Simulation summary

## AlGaZnTa (space group I-4m2)
r²SCAN results
colour CIELAB (L*): 71
colour CIELAB (a*): 3
colour CIELAB (b*): -5
colour CIELAB (C*): 6

## UBaS3 (space group Imma)
r²SCAN+rVV10 results
electron mass (along c): 1.1 m_e
electron mass (along b): 1.8 m_e
electron mass (along a): 5.0 m_e

## Ga4Pt3IrCa2 (space group P-4m2)
r²SCAN results
width of hyperbolic range: 0.00 eV
mean interband ε2 from 800 to 2500 nm: 44

## FeCrGe2 (space group P2_1)
r²SCAN results
remark: metallic, and in good metals electrons carry most of the heat
bulk over shear modulus: 1.78
longitudinal sound speed: 5.77 km/s
transverse sound speed: 3.27 km/s
mean sound speed: 3.64 km/s
Debye temperature: 455 K
minimum lattice thermal conductivity: 1.2 W/(m K)